DFT results

[r²SCAN] TaNa₂CsO₄ (P3₁21, No. 152): crystallographic density Dx = 4.79 g/cm3, energy relative to competing phases = 48 meV per atom, crystal binding energy relative to isolated atoms = 5.21 eV atom⁻¹
[r²SCAN] Zn₂Cu₄Pd (C2/m, No. 12): crystallographic density Dx = 9.31 g/cm3, crystal binding energy relative to isolated atoms = 3.41 eV atom⁻¹, DOS at EF = 0.273 per eV per atom
[r²SCAN] Hg₂YSr (Fm3̄m, No. 225): crystallographic density Dx = 8.62 g/cm3, energy relative to competing phases = 58 meV per atom, crystal binding energy relative to isolated atoms = 2.24 eV atom⁻¹, DOS at EF = 0.66 per eV per atom
[vdW-DF3-opt2] Ti₂O₃F₂ (Cmmm, No. 65): crystallographic density Dx = 3.37 g/cm3, energy relative to competing phases = 20 meV per atom
[r²SCAN] cubic LuH₃: crystallographic density Dx = 9.55 g/cm3, energy relative to competing phases = 117 meV per atom, crystal binding energy relative to isolated atoms = 3.40 eV atom⁻¹, DOS at EF = 0.07 per eV per atom [expt.: LuH3 (hexagonal, P-3c1): density 8.36 g/cm³]
[r²SCAN] TiMgLa₂O₆ (P2₁/m, No. 11): crystallographic density Dx = 6.03 g/cm3, energy relative to competing phases = 19 meV per atom, crystal binding energy relative to isolated atoms = 6.68 eV atom⁻¹
[GGA-PBEsol] Mg₁₇Ca₂ (R3̄m, No. 166): crystallographic density Dx = 1.75 g/cm3, DOS at EF = 0.47 per eV per atom
[r²SCAN] InKF₄ (Cmc2₁, No. 36): crystallographic density Dx = 3.67 g/cm3, energy relative to competing phases = 16 meV per atom, crystal binding energy relative to isolated atoms = 4.05 eV atom⁻¹
[r2SCAN+rVV10] UCs₂Cl₆ (P3̄m1, No. 164): crystallographic density Dx = 4.16 g/cm3, energy relative to competing phases = -88 meV per atom, crystal binding energy relative to isolated atoms = 4.09 eV atom⁻¹ [expt.: density 4.01 g/cm³]
[r²SCAN] Al₂AuAgTe₄ (I4̄, No. 82): crystallographic density Dx = 5.95 g/cm3, energy relative to competing phases = 24 meV per atom, crystal binding energy relative to isolated atoms = 3.21 eV atom⁻¹
[r²SCAN] CuRhH (P4/mmm, No. 123): crystallographic density Dx = 9.89 g/cm3, energy relative to competing phases = 45 meV per atom, crystal binding energy relative to isolated atoms = 3.86 eV atom⁻¹, DOS at EF = 0.73 per eV per atom
[r²SCAN] Hf₂GaGeTe₂ (P4̄m2, No. 115): crystallographic density Dx = 9.81 g/cm3, energy relative to competing phases = 49 meV per atom, crystal binding energy relative to isolated atoms = 4.70 eV atom⁻¹, DOS at EF = 0.20 per eV per atom
[r²SCAN] NaLaTiO4 (P4/nmm): crystallographic density Dx = 4.91 g/cm3, energy relative to competing phases = 2 meV per atom, crystal binding energy relative to isolated atoms = 6.25 eV atom⁻¹
[r²SCAN] MoP2 (P63/mmc): crystallographic density Dx = 5.31 g/cm3, energy relative to competing phases = 32 meV per atom, crystal binding energy relative to isolated atoms = 4.66 eV atom⁻¹
[r²SCAN] RuPo₂ (Pa3̄, No. 205): crystallographic density Dx = 11.51 g/cm3, energy relative to competing phases = 15 meV per atom, crystal binding energy relative to isolated atoms = 3.59 eV atom⁻¹
[r2SCAN+rVV10] CaAu2 (Imma): crystallographic density Dx = 10.94 g/cm3, energy relative to competing phases = -21 meV per atom, crystal binding energy relative to isolated atoms = 4.00 eV atom⁻¹, DOS at EF = 0.30 per eV per atom